Calculated properties

At the PET-OMat-S+D3(BJ) (machine-learned potential) level, the neutral indium vacancy (site 3 of 3) in In₅Al₂Sb₇ (space group P1) (42-atom cell, from the pure elements) shows a formation energy of 1.97 eV.

According to MACE-MPA-0 (machine-learned potential), the neutral silicon vacancy (next to 4 Mo, 1 Nb and 5 Si) in NbMo₂Si₆ (space group C222) (36-atom cell, from the pure elements) has a formation energy of 1.51 eV.

According to vdW-DF-cx, aluminum-site indium in AgZn₂AlTe₄ (space group I4̄2m) (1 in 4) (remark: doubtful: it includes the strain energy of another functional's geometry) has a substitution energy of 0.45 eV.

According to GGA-PBEsol, the (0001) surface of MnPt₃ (space group P6₃/mmc) (6.8 Å film) has an average nearest-neighbor distance of 2.708 Å, a distance between the top and bottom atomic planes of the slab of 4.488 Å and a shortest nearest-neighbor distance of 2.687 Å.

At the mBEEF level, Y3SnTe2 (space group Immm) shows an E_form of -1.33 eV atom⁻¹.

At the r²SCAN level, ZrTiAs2 (space group R3m) shows a density of states within about 0.4 eV of the Fermi energy of 0.381 states/eV per atom.

At the vdW-DF level, ordered La₂Ni₂GeAs₀.₅P₀.₅ (space group Imm2) shows a density of states within about 0.4 eV of the Fermi energy of 0.708 states/eV per atom.

According to PBEsol+DMFT, InZnVF₆ (space group P312) has a largest long-lived d-shell local moment in the paramagnetic state of 1.965 μB and a max. instantaneous d moment of 2.081 μB.

According to r2SCAN+SOC, the (101) surface of MgHf₂Ir₃ (space group P4/mmm) (15.0 Å film) (remark: doubtful: it includes the strain energy of another functional's geometry) has a surface energy σ of 2.42 J/m2.

At the DFT-LDA level, the (100) surface of Ca₂Hf₃O₈ (space group C2/m) (5.2 Å film) shows a CBM depth below vacuum of 1.02 eV.

According to GGA-PBEsol, the (110) surface of RbUAuSe₃ (space group Cmcm) (7.9 Å film) has a work function φ of 4.00 eV.

At the PET-OMat-S (machine-learned potential) level, Zr₂Co₂Sn (space group Cmmm) shows a lowest optical phonon frequency at Γ (imaginary shown as negative) of 95.35 1/cm.